Ni2PtFe2Mn (space group Pm, No. 6)
functional: PBEsol
unit cell dimension a: 4.403 Å
cell length b: 2.630 Å
lattice parameter c: 6.230 Å
β (conventional cell): 91.45 °

Cu3Au-type Cu3Pd, Zr-for-Pd substitution, substituted fraction x = 1/8
functional: r2SCAN
unit cell dimension a: 3.696 Å
average bond length at the dopant site (12 nearest neighbors): 2.661 Å
ΔV/V (per-atom volumes): 1.939 %

TiNbMnRu (space group F-43m)
functional: r2SCAN
unit cell dimension a: 6.133 Å
volumetric mass density: 8.547 g/cm^3
average nearest-neighbor distance ⟨dNN⟩: 2.655 Å
minimum interatomic distance: 2.655 Å

Ni3Sb (space group Pm-3m, No. 221)
functional: r2SCAN
unit cell dimension a: 3.694 Å
volumetric mass density: 9.811 g/cm^3
average nearest-neighbor distance ⟨dNN⟩: 2.612 Å
mean separation ⟨d⟩ between nickel and its 12 closest neighbors: 2.612 Å

pyrochlore Ru2Ca2O7, Os-for-Ru substitution, substituted fraction x = 1/8
functional: r2SCAN
remark: doubtful: the cells may be in different spin or electronic states, so their differences needn't come from the stated change
unit cell dimension a: 10.20 Å
average bond length at the dopant site (6 nearest neighbors): 1.919 Å
ΔV/V (per-atom volumes): 1.175 %

Pd3Ca2 (space group Cmce, No. 64)
functional: r2SCAN
unit cell dimension a: 5.450 Å
cell length b: 9.521 Å
lattice parameter c: 8.136 Å
volumetric mass density: 6.284 g/cm^3
average nearest-neighbor distance ⟨dNN⟩: 2.765 Å
minimum interatomic distance: 2.640 Å

PtBa6Sb2 (space group P31m, No. 157)
functional: r2SCAN
unit cell dimension a: 9.150 Å
lattice parameter c: 4.957 Å

Cu5P2 (space group Ibam, No. 72)
functional: r2SCAN
unit cell dimension a: 5.749 Å
cell length b: 11.22 Å
lattice parameter c: 5.374 Å
volumetric mass density: 7.274 g/cm^3
average nearest-neighbor distance ⟨dNN⟩: 2.353 Å
minimum interatomic distance: 2.320 Å

Al7Ni4Pt3 (space group P4/mmm, No. 123), Ga-for-Al substitution (site 4 of 4), doped with 3.57% gallium
functional: r2SCAN
unit cell dimension a: 2.947 Å
lattice parameter c: 20.79 Å
average bond length at the dopant site (14 nearest neighbors): 2.676 Å
ΔV/V (per-atom volumes): 0.070 %

delafossite copper aluminum oxide (space group R-3m, No. 166), P-for-Cu substitution, substituted fraction x = 1/13
functional: HSE06
unit cell dimension a: 2.848 Å
lattice parameter c: 17.02 Å
average bond length at the dopant site (2 nearest neighbors): 1.931 Å
ΔV/V (per-atom volumes): 0.089 %

SnGe11 (space group P-4m2, No. 115), Al-for-Ge substitution (site 1 of 6), substituted fraction x = 1/44
functional: r2SCAN
unit cell dimension a: 4.064 Å
lattice parameter c: 17.31 Å
average bond length at the dopant site (4 nearest neighbors): 2.464 Å
ΔV/V (per-atom volumes): 0.159 %

RhTi2 (space group I4/mmm, No. 139)
functional: r2SCAN
unit cell dimension a: 3.050 Å
lattice parameter c: 9.808 Å
experiment: a = 3.06, c = 9.81 Å (MoSi2 type, alloy with 30 at.% Rh)

Cr2CaB6 (space group Immm, No. 71)
functional: r2SCAN
unit cell dimension a: 3.029 Å
cell length b: 6.556 Å
lattice parameter c: 8.269 Å

Ti3CrN4 (space group Pmmm)
functional: r2SCAN
unit cell dimension a: 2.989 Å
cell length b: 4.212 Å
lattice parameter c: 5.937 Å

MoTiC2 (space group R-3m, No. 166)
functional: r2SCAN
unit cell dimension a: 3.056 Å
lattice parameter c: 15.14 Å

Ba5La3S8 (space group R-3m), Sr substituting for Ba (site 2 of 3), 1 in 10
functional: r2SCAN
unit cell dimension a: 8.692 Å
lattice parameter c: 21.51 Å
average bond length at the dopant site (6 nearest neighbors): 2.998 Å
ΔV/V (per-atom volumes): -1.103 %